Simulation summary

Calculations on KBa2SnSbH2(CN2) (P3m1) with r2SCAN+rVV10 yield a volume of 25.4 Å³/atom. With DFT-r2SCAN, we obtain for the (111) BaSrMgIrO<sub>6</sub> surface (F-43m, no. 216) a surface energy of 1.29 J/m2. With PBEsol, with HSE06's band energies, we obtain for YInN<sub>2</sub> (R-3m, no. 166) (carriers: electrons) an electron mobility from full matrix elements, along the best axis of 960 cm²/(V s), an electron mobility in the basal plane, where the crystal is tetragonal, trigonal or hexagonal of 960 cm²/(V s), an electron mobility along c of 960 cm²/(V s), a weighted electron mobility, the mobility times the density-of-states mass to the power 3/2 of 89 cm²/(V s), a momentum relaxation time of electrons of 120 fs and a size of the Seebeck coefficient with 10¹⁸ electrons per cm³, by that model of 240 μV/K. With r2SCAN+U, we obtain for Sr<sub>2</sub>CuTaO<sub>6</sub> (C2/m, no. 12) a largest atomic moment of 1.03 μB, a magnetisation of 0.00 T and a lead of parallel spins over the best other order of -86 meV per magnetic atom. Calculations on the (11-23) surface of Ba2Pb (P63/mmc) with DFT-r2SCAN (remark: perhaps lowered by a distortion) yield a surface energy of 0.47 J/m2. With r2SCAN+rVV10, we obtain for the (100) Ba<sub>4</sub>PdAs<sub>2</sub> surface (Cc, no. 9) (remark: may be polar) a surface energy of 0.72 J/m2. With anisotropic Eliashberg theory in r2SCAN, we obtain for In<sub>3</sub>Se<sub>4</sub> (R-3m, no. 166) a superconducting temperature by anisotropic Eliashberg theory in r2SCAN of 2.0 K. Calculations on Cs<sub>2</sub>CdGeTe<sub>4</sub> (I-42m, no. 121) with r2SCAN+rVV10 yield a volume of 37.8 Å³/atom. With DFT-r2SCAN, we obtain for Nb<sub>5</sub>C<sub>4</sub>N (R3m, no. 160) a volume of 11.1 Å³/atom. Calculations on Ni<sub>3</sub>Ge<sub>2</sub> (Pnma, no. 62) with DFT-r2SCAN yield a density of 8.54 g/cm³, an energy above competing phases of -2 meV/atom, a cohesive energy of 4.61 eV/atom and a states at Fermi level of 0.56 per eV per atom. With r2SCAN+rVV10, we obtain for CrSiS<sub>3</sub> (R-3, no. 148) (temperature: 300) (remark: without scattering by spins) a lattice thermal conductivity in its best direction at 300 K by the Boltzmann equation in r2SCAN of 47.23 W/(m K), a mean lattice thermal conductivity with one isotope of each element at 300 K by the Boltzmann equation in r2SCAN of 33.12 W/(m K), a lattice thermal conductivity along a at 300 K by the Boltzmann equation in r2SCAN of 47.23 W/(m K), a lattice thermal conductivity along b at 300 K by the Boltzmann equation in r2SCAN of 47.23 W/(m K) and a lattice thermal conductivity along c at 300 K by the Boltzmann equation in r2SCAN of 2.96 W/(m K). With DFT-r2SCAN, we obtain for KCd<sub>4</sub>ScTe<sub>6</sub> (P-3m1, no. 164) a magnetic moment of 0.00 μB/atom.